Simulation summary

Compound	Case	Functional	Remark	Result
Mo(CH2CHCH2)Cp(CO)2 adsorbed on Mo(321) precovered with 10.8 H per nm²	1.67 nm² of surface per periodic cell	rev-vdW-DF2	an adsorbate's ring lies on the surface, and has nearly left its metal	shortest adsorbate-surface Mo-Mo bond length 2.56 Å; shortest interfacial C–Mo bond, adsorbate C to surface Mo 2.10 Å; shortest interfacial H–Mo bond, adsorbate H to surface Mo 1.94 Å; shortest interfacial O–Mo bond, adsorbate O to surface Mo 2.14 Å; C–H bond distance in the adsorbate 1.20 Å; r_max(Mo–C), adsorbate-internal bonds 2.58 Å
MoCl₅ adsorbed on Si-terminated Mo₃Si(110) precovered with 17.7 Mo per nm²	1.35 nm² of surface per periodic cell	rev-vdW-DF2	an adsorbed state may be short-lived; it may split as it lands	shortest adsorbate-surface Mo-Mo bond length 2.93 Å; shortest interfacial Cl–Mo bond, adsorbate Cl to surface Mo 2.42 Å; r_max(Mo–Cl), adsorbate-internal bonds 2.60 Å